## Si replacing Zn at the 180° (21-30) DW in wurtzite-phase ZnO, IDB*, kink density 1 per 2.5 cells, wall displacement via kink migration, charge +2, wall coverage one defect per 89 Å²
HSE06 on r²SCAN+rVV10 geometries results
remark: not checked against measurements; uncorrected for its images' field, which can attract the wall
defect–wall interaction energy, with attraction counted as positive: 0.190 eV
abs(ΔE) between the two domains: 0.001 eV

## substitutional Al on the Hf site with a paired O vacancy at the 180° domain boundary on the (010) plane in polar Pca2₁ HfO2, X2^- mode changes sign across the DW, polar layers unshifted (locally Pbca), q = +1, pair at (0, 0, 0) and (-0.25, -0.25, -0.25) in the nonpolar reference cell, O_3c site, 1 pair/53 Å² of DW
PBEsol on r²SCAN+rVV10 geometries results
remark: not checked against measurements; the defect partly reverses its neighbours; the defect changes its form as the wall passes; a layer can be half reversed, so the wall's places are only nominal; uncorrected for its images' field, which can attract the wall
defect–wall interaction energy, with attraction counted as positive: -0.061 eV

## a proton bound to O at the 180° domain wall on (100) in tetragonal BaTiO3, with a and b clamped to SrTiO3, charge +1, defect at (0.5, 0.5, 0) of the non-polar parent's cell, one defect per 65 Å² of wall
r²SCAN on r²SCAN+rVV10 geometries results
remark: not checked against measurements; uncorrected for its images' field, which can attract the wall
defect–wall interaction energy, with attraction counted as positive: 0.030 eV
abs(ΔE) between the two domains: 0.000 eV

## substitutional silicon at the Hf site in the 180° polarization domain wall lying on (010) in Pca2_1 HfO2, locally Pbca boundary, tetragonal motif reversed, polar layers not offset, defect with charge 0 at (0, 0, 0) in the paraelectric parent cell, 53 Å² of boundary per defect
LDA on r²SCAN+rVV10 geometries results
remark: not checked against measurements
defect–wall interaction energy, with attraction counted as positive: 0.011 eV
abs(ΔE) between the two domains: 0.000 eV

## O vacancy at the 180° domain wall on (010) in polar orthorhombic (Pca2₁) Hf0.5Zr0.5O2, wall retaining the tetragonal pattern and polar-layer alignment, layer-by-layer cation order along [001], q = 0, defect at reduced coordinates (0.25, 0.75, 0.25) of the nonpolar parent structure, 3-fold oxygen site, 53 Å² of wall per defect
HSE06 on r²SCAN+rVV10 geometries results
remark: not checked against measurements
defect–wall interaction energy, with attraction counted as positive: 0.079 eV
abs(ΔE) between the two domains: 0.006 eV

## Ga replacing Al at the 180° (11-20) DW in wurtzite-phase AlN, armchair IDB, q = 0, 107 Å² of boundary per defect
PBEsol on r²SCAN+rVV10 geometries results
remark: not checked against measurements
defect–wall interaction energy, with attraction counted as positive: 0.001 eV
abs(ΔE) between the two domains: 0.000 eV

## B in place of Al paired with Sc in place of Al at the 180° domain wall on (11-20) in wurtzite AlN, the armchair inversion boundary, charge 0, defect at (0.333, 0.667, 0) and (-0.667, -0.333, 0) of the non-polar parent's cell, one defect per 107 Å² of wall
r²SCAN+rVV10 results
remark: not checked against measurements
defect–wall interaction energy, with attraction counted as positive: 0.250 eV
abs(ΔE) between the two domains: 0.000 eV

## Y replacing Al at the 180° (21-30) DW in wurtzite-phase AlN, IDB*, kink density 1 per 2.5 cells, wall displacement via kink migration, charge 0, wall coverage one defect per 82 Å²
r²SCAN on r²SCAN+rVV10 geometries results
remark: not checked against measurements
defect–wall interaction energy, with attraction counted as positive: 0.062 eV
abs(ΔE) between the two domains: 0.000 eV

## Ce in place of Hf at the 180° domain wall on (010) in polar orthorhombic (Pca21) HfO2, with the tetragonal pattern kept and the polar layers in register, charge 0, defect at (0, 0, 0) of the non-polar parent's cell, one defect per 53 Å² of wall
r²SCAN+rVV10 results
remark: not checked against measurements
defect–wall interaction energy, with attraction counted as positive: 0.267 eV
abs(ΔE) between the two domains: 0.001 eV

## substitutional scandium at the Hf site in the 180° polarization domain wall lying on (010) in Pca2_1 Hf0.5Zr0.5O2, tetragonal pattern preserved, polar layers aligned, layered cation ordering alternating along c, charge state -1, defect at (0, 0, 0) in the nonpolar parent cell, one defect per 53 Å² of wall area
r²SCAN+rVV10 results
remark: not checked against measurements; uncorrected for its images' field, which can attract the wall
defect–wall interaction energy, with attraction counted as positive: 0.000 eV
abs(ΔE) between the two domains: 0.000 eV

## two Sc atoms substituting for Ga, paired, at the 180° domain wall on (10-10) in wurtzite GaN, IDB* inversion domain boundary, zigzag, net defect charge 0e, x, y, z = (0.333, 0.667, 0) and (-0.667, -0.333, 0) in the nonpolar parent phase, one defect in every 99 Å² of boundary
r²SCAN on r²SCAN+rVV10 geometries results
remark: not checked against measurements
defect–wall interaction energy, with attraction counted as positive: 0.109 eV
abs(ΔE) between the two domains: 0.000 eV

## vacancy of Pb paired with a vacancy of O at the head-to-tail 90° domain wall on (101) in tetragonal PbTiO3, charge 0, defect at (0, 0, 0) and (-0.5, 0, -0.5) of the non-polar parent's cell, one defect per 89 Å² of wall
r²SCAN on r²SCAN+rVV10 geometries results
remark: not checked against measurements
defect–wall interaction energy, with attraction counted as positive: 0.251 eV
abs(ΔE) between the two domains: 0.002 eV

## Fe replacing Ga at the 180° (10-10) DW in wurtzite-phase GaN, zigzag inversion domain boundary (IDB*), charge state q = 0, one defect per 99 Å² of wall
r²SCAN on r²SCAN+rVV10 geometries results
remark: not checked against measurements
defect–wall interaction energy, with attraction counted as positive: 0.072 eV
abs(ΔE) between the two domains: 0.000 eV

## Hf in place of Al at the 180° domain wall on (10-10) in wurtzite AlN, the zigzag inversion boundary IDB*, charge +1, one defect per 93 Å² of wall
HSE06 on r²SCAN+rVV10 geometries results
remark: not checked against measurements; uncorrected for its images' field, which can attract the wall
defect–wall interaction energy, with attraction counted as positive: 0.030 eV
abs(ΔE) between the two domains: 0.000 eV

## Sc in place of Al at the 180° domain wall on (21-30) in wurtzite AlN, an IDB* with a kink every 2½ cells, whose step moves those kinks, at +4% biaxial strain across the polar axis, charge 0, one defect per 83 Å² of wall
LDA on r²SCAN+rVV10 geometries results
remark: not checked against measurements
defect–wall interaction energy, with attraction counted as positive: 0.162 eV
abs(ΔE) between the two domains: 0.001 eV

## substitutional nitrogen at the O site in the 180° polarization domain wall lying on (100) in Pca2_1 HfO2, tetragonal order retained and polar layers in registry across the DW, defect charge -1, site (0.25, 0.75, 0.25) of the nonpolar reference cell, O site coordination 3, 1 defect/51 Å² of DW
r²SCAN on r²SCAN+rVV10 geometries results
remark: not checked against measurements; the fixed cell favours places midway through a step; uncorrected for its images' field, which can attract the wall
defect–wall interaction energy, with attraction counted as positive: 0.060 eV

## a vacancy of O at the 180° domain wall on (010) in polar orthorhombic (Pca21) HfO2, with the tetragonal pattern reversed and the polar layers in register, which is locally Pbca, charge 0, defect at (0.25, 0.75, 0.25) of the non-polar parent's cell, 3-fold O site, one defect per 53 Å² of wall
r²SCAN+rVV10 results
remark: not checked against measurements
defect–wall interaction energy, with attraction counted as positive: 0.013 eV
abs(ΔE) between the two domains: 0.000 eV

## co-substituted Si_Al–C_N pair at the 180° (21-30) DW in wurtzite-phase AlN, IDB* wall with one kink per 2.5 unit cells, moving by kink propagation, q = 0, defect sites (0.333, 0.667, 0) and (0.333, 0.667, -0.5) in the non-polar parent cell, wall area per defect 82 Å²
r²SCAN on r²SCAN+rVV10 geometries results
remark: not checked against measurements
defect–wall interaction energy, with attraction counted as positive: 0.106 eV
abs(ΔE) between the two domains: 0.760 eV

## K_Li at the 180° (11-20) DW in R3c-LiNbO3, Y-type wall, q = 0, defect at (0.25, 0.25, 0.25) in the rhombohedral cell of the paraelectric parent, 82 Å² of wall per defect
HSE06 on r²SCAN+rVV10 geometries results
remark: not checked against measurements
defect–wall interaction energy, with attraction counted as positive: 0.088 eV
abs(ΔE) between the two domains: 0.001 eV

## Si replacing Al at the 180° (21-30) DW in wurtzite-phase AlN, inversion domain boundary (IDB*) stepping via migration of its kinks, kink spacing 2½ cells, +4% biaxial strain normal to the polar axis, q = +1, 83 Å² of wall per defect
PBEsol on r²SCAN+rVV10 geometries results
remark: not checked against measurements; uncorrected for its images' field, which can attract the wall
defect–wall interaction energy, with attraction counted as positive: 0.067 eV
abs(ΔE) between the two domains: 0.000 eV

## Zr substituting for Ti at the 180° domain wall on (110) in tetragonal PbTiO3, coherently strained on SrTiO3, defect in the 0 charge state at (0.5, 0.5, 0.5) of the non-polar reference cell, areal defect density on the wall 1/91 Å⁻²
r²SCAN+rVV10 results
remark: not checked against measurements
defect–wall interaction energy, with attraction counted as positive: 0.088 eV
abs(ΔE) between the two domains: 0.000 eV

## N substituting for O at the 180° domain wall on (100) in tetragonal BaTiO3, coherently strained on SrTiO3, defect in the -1 charge state at (0.5, 0.5, 0) of the non-polar reference cell, areal defect density on the wall 1/65 Å⁻²
PBEsol on r²SCAN+rVV10 geometries results
remark: not checked against measurements; uncorrected for its images' field, which can attract the wall
defect–wall interaction energy, with attraction counted as positive: 0.010 eV
abs(ΔE) between the two domains: 0.000 eV

## N substituting for O at the 180° domain wall on (100) in tetragonal PbTiO3, coherently strained on SrTiO3, defect in the -1 charge state at (0.5, 0, 0.5) of the non-polar reference cell, areal defect density on the wall 1/65 Å⁻²
r²SCAN+rVV10 results
remark: not checked against measurements; uncorrected for its images' field, which can attract the wall
defect–wall interaction energy, with attraction counted as positive: 0.043 eV
abs(ΔE) between the two domains: 0.001 eV

## Sr substituting for Ba at the 180° domain wall on (100) in tetragonal BaTiO3, coherently strained on SrTiO3, defect in the 0 charge state at (0, 0, 0) of the non-polar reference cell, areal defect density on the wall 1/65 Å⁻²
LDA on r²SCAN+rVV10 geometries results
remark: not checked against measurements
defect–wall interaction energy, with attraction counted as positive: 0.000 eV
abs(ΔE) between the two domains: 0.000 eV

## Fe replacing Al at the 180° (21-30) DW in wurtzite-phase AlN, IDB*, kink density 1 per 2.5 cells, wall displacement via kink migration, charge 0, wall coverage one defect per 82 Å²
r²SCAN+rVV10 results
remark: not checked against measurements
defect–wall interaction energy, with attraction counted as positive: 0.019 eV
abs(ΔE) between the two domains: 0.000 eV

## Al substituting for Ti at the 180° domain wall on (100) in tetragonal BaTiO3, coherently strained on SrTiO3, defect in the -1 charge state at (0.5, 0.5, 0.5) of the non-polar reference cell, areal defect density on the wall 1/65 Å⁻²
r²SCAN+rVV10 results
remark: not checked against measurements; uncorrected for its images' field, which can attract the wall
defect–wall interaction energy, with attraction counted as positive: 0.008 eV
abs(ΔE) between the two domains: 0.000 eV

## co-substituted Mg_Al–O_N pair at the 180° (21-30) DW in wurtzite-phase AlN, IDB* wall with one kink per 2.5 unit cells, moving by kink propagation, q = 0, defect sites (0.333, 0.667, 0) and (0.333, 0.667, -0.5) in the non-polar parent cell, wall area per defect 82 Å²
r²SCAN on r²SCAN+rVV10 geometries results
remark: not checked against measurements
defect–wall interaction energy, with attraction counted as positive: 0.077 eV
abs(ΔE) between the two domains: 0.510 eV

## Ti in place of Hf at the 180° domain wall on (100) in polar orthorhombic (Pca21) HfO2, with the tetragonal pattern reversed and the polar layers in register, charge 0, defect at (0, 0, 0) of the non-polar parent's cell, one defect per 51 Å² of wall
r²SCAN+rVV10 results
remark: not checked against measurements
defect–wall interaction energy, with attraction counted as positive: 0.126 eV
abs(ΔE) between the two domains: 0.000 eV

## substitutional lanthanum at the Hf site in the 180° polarization domain wall lying on (010) in Pca2_1 Hf0.5Zr0.5O2, with the tetragonal pattern reversed and the polar layers in register, which is locally Pbca, cations ordered in planes that alternate along c, at +1% biaxial strain across the polar axis, charge -1, defect at (0, 0, 0) of the non-polar parent's cell, one defect per 53 Å² of wall
PBEsol on r²SCAN+rVV10 geometries results
remark: not checked against measurements; uncorrected for its images' field, which can attract the wall
defect–wall interaction energy, with attraction counted as positive: 0.080 eV
abs(ΔE) between the two domains: 0.000 eV

## substitutional tantalum at the Hf site in the 180° polarization domain wall lying on (010) in Pca2_1 Hf0.5Zr0.5O2, tetragonal pattern preserved, polar layers aligned, layered cation ordering alternating along c, charge state +1, defect at (0, 0, 0) in the nonpolar parent cell, one defect per 53 Å² of wall area
r²SCAN+rVV10 results
remark: not checked against measurements; uncorrected for its images' field, which can attract the wall
defect–wall interaction energy, with attraction counted as positive: 0.205 eV
abs(ΔE) between the two domains: 0.000 eV

## substitutional nitrogen at the O site in the 180° polarization domain wall lying on (010) in Pca2_1 Hf0.5Zr0.5O2, wall retaining the tetragonal pattern and polar-layer alignment, layer-by-layer cation order along [001], q = -1, defect at reduced coordinates (0.25, 0.25, 0.25) of the nonpolar parent structure, 4-fold oxygen site, 53 Å² of wall per defect
PBEsol on r²SCAN+rVV10 geometries results
remark: not checked against measurements; uncorrected for its images' field, which can attract the wall
defect–wall interaction energy, with attraction counted as positive: 0.005 eV
abs(ΔE) between the two domains: 0.009 eV

## a vacancy of Al paired with O in place of N at the 180° domain wall on (10-10) in wurtzite AlN, the zigzag inversion boundary IDB*, charge -2, defect at (0.333, 0.667, 0) and (-0.333, 0.333, 0) of the non-polar parent's cell, one defect per 93 Å² of wall
LDA on r²SCAN+rVV10 geometries results
remark: not checked against measurements; uncorrected for its images' field, which can attract the wall
defect–wall interaction energy, with attraction counted as positive: 0.646 eV
abs(ΔE) between the two domains: 0.000 eV